Calculated properties

Crystal	System	Theory	Remark	Result
H-covered Ge(001)-2×1, strained by −3.0% in its plane	reaction H* + H* → H2(g) (recombinative desorption; both atoms leave one Ge atom) with both atoms from the first of two neighbouring top atoms that aren't dimerised (GeH-H and GeH-H), 2.41 nm² cell	rev-vdW-DF2//r2SCAN+rVV10	not checked against measurements	reaction energy (to the separated products) 0.51 eV; reaction energy (to the adsorbed products, before desorption) 0.75 eV
a-SiO2 with an OH site density of 4.1 sites/nm²	reaction [C2H3O2]* + Ru(cymene)(chd) → [C2H3O2]Ru(cymene)* + chd (Ru(cymene)(chd) = (1,3-cyclohexadiene)(p-cymene)ruthenium) at a full inhibitor layer of acetic acid (bound by AcOH + OH* → C2H3O2* + H2O; 3.4 per nm²), less one molecule per cell,, 1.45 nm² cell	ωB97M-V//r2SCAN+rVV10	not checked against measurements; one patch of a glass that a learned potential made; the slab has a lower form	reaction energy (from the separated reactants to the separated products) 1.66 eV